## NiGeO<sub>3</sub> in P2<sub>1</sub>/c, #14, compare: mixture
PBEsol against the same mixture relaxed again results
formation energy with respect to competing phases (PBEsol): 64 meV/atom

## Al<sub>2</sub>Ni<sub>2</sub>GeSi in Pnma, #62, compare: mixture
PBEsol against the same mixture relaxed again results
formation energy with respect to competing phases (PBEsol): 20 meV/atom

## intermetallic Mg<sub>2</sub>PtAg in Fm-3m, #225, compare: mixture
PBEsol against the same mixture relaxed again results
formation energy with respect to competing phases (PBEsol): -10 meV/atom

## intermetallic PtAg<sub>3</sub> in Pm-3m, #221, compare: mixture
PBEsol against the same mixture relaxed again results
formation energy with respect to competing phases (PBEsol): 41 meV/atom

## Sn<sub>2</sub>GeAs<sub>2</sub> in R-3m, #166, compare: mixture
PBEsol against the same mixture relaxed again results
formation energy with respect to competing phases (PBEsol): 60 meV/atom